Formula, Case, Theory, Remark, "Segregation energy at the most favorable segregation site, referenced to the lowest-energy bulk Ir site (negative means segregation is favorable) [eV]"
Al impurity in a Σ7 [-111](321) symmetric tilt boundary of FCC Ir, segregant areal density 1.21 nm^-2, DFT (r2SCAN), this method missed its lab check, -0.08